DFT results

With r2SCAN+rVV10, we obtain for 1T-HfS₂ in P3̄m1 an E_form of -1.81 eV per atom.
Calculations on Bi2Ga4O9 in Pbam with DFT-HSE06 yield a total magnetic moment per atom of 0.00 μB per atom.
Calculations on rock-salt BaO in Fm3̄m with DFT-HSE06 yield a calculated minimum direct band gap of 3.27 eV. In the lab, it shows a smallest direct gap of 3.98 eV (NaCl type, single crystal, 2 K, direct gap at X point).
With r2SCAN+rVV10, we obtain for o-MgB₁₂C₂ a compression modulus of 236 GPa.
With DFT-r2SCAN, we obtain for the (010) facet of monoclinic InAu₅Cu in P2₁/m an electron work function of 4.92 eV.
Calculations on triclinic InBe₃₁PTe₃₁ in P1 with DFT-r2SCAN yield a total magnetic moment per atom of 0.00 μB per atom.
Calculations on the (100) facet of cubic Mn₃NiCuLiO₈ in P2₁3 (on: cation) with r2SCAN+U yield an E_ads(CO) on a metal or metalloid ion of -0.50 eV, an E_ads(H₂O) on a metal or metalloid ion of -0.88 eV and a cation-site adsorption energy of CO relative to that of H₂O of 0.38 eV.
With r2SCAN+U, we obtain for orthorhombic Ni₄Bi₇AsO₂₄ in Cmme a mass density of 8.16 g cm⁻³ and an electronic DOS g(EF) of 0.019 per eV per atom.
With DFT-r2SCAN, we obtain for BiRhO3 in Pnma a volume of 12.2 Å^3/atom.
Calculations on tetragonal Au₄Ti₄N₃ in P4/mmm with DFT-r2SCAN yield an E_form of -1.04 eV per atom.
Calculations on GeAs2 in Pnnm with DFT-r2SCAN yield a total magnetic moment per atom of 0.00 μB per atom.
With DFT-r2SCAN, we obtain for the (100) surface of MgAl2GeP4 in Pmn21 a γ_surf of 0.84 J/m2.
With r2SCAN+rVV10, we obtain for Ta7S in P4/nmm a total magnetic moment per atom of 0.00 μB per atom.
Calculations on Rb2CaCdF6 in P4/mbm with DFT-r2SCAN yield a STH binding energy of 0.55 eV, a self-trapped hole level depth of 1.77 eV and an activation energy for hole hopping of 0.13 eV.
Calculations on MoBe2 in P63/mmc with DFT-r2SCAN yield a compression modulus of 206 GPa.
Calculations on H in an interstitial position (Hᵢ) in monoclinic PtPbI₆ in C2/c with r2SCAN+rVV10, against HSE06's band edges yield a depth of the donor charge transition level from the CBM of 0.75 eV, an acceptor ionization energy ΔEA from the valence band edge of 0.79 eV and an energy separation between the deepest defect level and the nearest band edge of 0.75 eV.